Q: What does rev-vdW-DF2 give for Hf2TiS5Se in P3m1 (on the lattice of Hf2SnS5Se)?
A: The 50th-percentile optical transition energy is 2.625 eV.

Task: estimate the OFR2 result for Ruddlesden-Popper Ba2ZrO4 in I4/mmm (uniaxially strained by +2% along [001]).
Answer: 50th-percentile optical transition energy 8.078 eV, strain energy per atom 3.146 meV per atom and σ_uniaxial (tensile > 0) 3.127 GPa

Task: estimate the DFT-r2SCAN result for 4H-Ge (shear strain of +1.5% between the [11-20] and [1-100] directions).
Answer: 50th-percentile optical transition energy 3.433 eV, strain energy per atom 0.830 meV per atom and shearing stress 0.858 GPa

Q: What does G0W0+BSE give for Pb3MgS4 in Cmmm?
A: The 50th-percentile optical transition energy is 3.572 eV.